{"formula": "V_O near the a-HfO2/1L-WSe2 interface", "case": "at a depth of 6.3 Å in amorphous HfO2 from interface 2, 3-fold coordinated by Hf", "xc": "r2SCAN+rVV10", "remark": "one site in one model; a metastable level in HSE06; the glass itself may hold the carrier; the same calculation in HSE06 missed its lab check", "transition level above valence band of monolayer WSe2 (+1/0) [eV]": 1.13}